DFT results

DFT-r2SCAN predicts that Ti segregant at the Al-terminated Rh(111)/α-Al$_2$O$_3$(0001) coincidence interface (lowest-energy interstitial site, 1 solute per 0.75 nm², 3:1 surface-cell coincidence, twist 30°, Al$_2$O$_3$ strain -2.2% and -2.2%) (remark: not checked against measurements; an idealized interface, with no sites tried inside the Al2O3; the cell's two interfaces act on each other across the thin layer; the host has moments that may be an artifact) has an energy of the segregated solute minus that of the solute on a substitutional site in bulk Rh of 0.89 eV.